Computed values

formula	space group	method	formation energy [eV/atom]
V6ZnHgN (vanadium zinc mercury nitride)	I4/mmm, no. 139	SevenNet-0 (machine-learned potential)	-0.21
ordered PbHgSe1.75S0.25	P3m1, no. 156	PET-MAD-S 1.6 (machine-learned potential)	-0.43